{"formula": "Ag5NiSn2", "sg": "Pmm2", "case": "Ge substituting for Sn (site 2 of 2), 25% Ge", "xc": "DFT (LDA)", "density of states N(E) averaged over approximately EF ± 0.4 eV [states/eV per atom]": 0.320}